[DFT (PBEsol)] trigonal NiAu5Ga2Bi2 in P3m1 (remark: doubtful): lattice parameter c = 12.19 Å